Calculated properties

half-Heusler BiPdLa / r²SCAN / magnetization M 0.00 μB per atom
PtZr2Sb4 (space group P-4m2, no. 115) / r2SCAN+rVV10 / enthalpy of formation -0.61 eV atom⁻¹
CuLaS2 (space group P3m1, no. 156) / r²SCAN / enthalpy of formation -1.57 eV atom⁻¹
TiNaK2F6 (space group Immm, no. 71) / r2SCAN+U / enthalpy of formation -3.37 eV atom⁻¹
Y2PbTe4 (space group Pnma, no. 62), ISPIN = 1 / r2SCAN+rVV10 / calculated Eg (direct) 1.43 eV
NaZnAsO4 (space group P63), (10-10) surface / r²SCAN / surface energy per unit area 0.80 J/m²
W2InYN6 (space group P21/m, no. 11) / r²SCAN / V/N 13.6 A^3/atom
BiAg2IO6 (space group P-1, no. 2) / r2SCAN+rVV10 / shear elastic modulus 20 GPa / Young's modulus 55 GPa
fergusonite NbLaO4 (space group C2/c, no. 15) / GGA-PBEsol / enthalpy of formation -3.21 eV atom⁻¹
Ni3Co8 (space group C2/m, no. 12) / r²SCAN / bulk elastic modulus 220 GPa
ScVO3 (space group R-3) / HSE / calculated Eg (direct) 2.96 eV
Nb14CrN15 (space group P-62m, no. 189), double counting: following, bands: pbesol, kelvin: 600 / PBEsol+DMFT at 600 K / share of the density of states projected onto magnetic ions at the poorer gap edge in dynamical mean-field theory (0 if there is no gap or a wide band sets it) 0.00 %
CoSbF6 (space group R-3, no. 148) / r2SCAN+U+rVV10 / enthalpy of formation -2.40 eV atom⁻¹
BeO (space group Fdd2, no. 43) / r²SCAN / calculated density 2.65 g/cm³ / atomization energy per atom 6.04 eV atom⁻¹; vs observed: BeO (P63mc): density = 3.025 g/cm³ (given as specific gravity), cohesive energy = 6.12 eV per atom (heats of formation)
MnInO5As (space group P1, no. 1) / r2SCAN+U+rVV10 / calculated density 5.36 g/cm³ / formation energy with respect to competing phases 4 meV/atom
Cd17Br32 (space group R-3, no. 148) / r2SCAN+rVV10 / shear elastic modulus 7 GPa / Young's modulus 19 GPa
BeSrSi (space group P63/mmc, no. 194), (10-13)-oriented surface / r²SCAN / surface energy per unit area 1.07 J/m²
RuInO3 (space group Cmcm, no. 63) / r²SCAN / enthalpy of formation -1.25 eV atom⁻¹
B8O3S6 (space group C2, no. 5), ISPIN = 1 / r2SCAN+rVV10 / bulk elastic modulus 44 GPa
GaRuMn3Sb5 (space group P21/c, no. 14) / r2SCAN+rVV10 / calculated density 7.52 g/cm³ / formation energy with respect to competing phases 87 meV/atom / atomization energy per atom 3.59 eV atom⁻¹ / total density of states (TDOS) at EF 0.40 per eV per atom
In4As2S3 (space group P1), no spin / r2SCAN+rVV10 / enthalpy of formation -0.53 eV atom⁻¹
RuRhBiO6 (space group Pc, no. 7) / r2SCAN+rVV10 / enthalpy of formation -1.16 eV atom⁻¹
CuPt-ordered In2SbAs (space group R3m, no. 160), start: HSE06 / G₀W₀@HSE06 with spin-orbit coupling / classification margin from one-shot GW 0.20 eV / signed inversion gap at the G0W0 level (negative when bands are inverted) -0.51 eV / lasting inversion energy from one-shot GW -0.20 eV
SnTl2S2 (space group P-3m1, no. 164) / GGA-PBEsol / bulk elastic modulus 28 GPa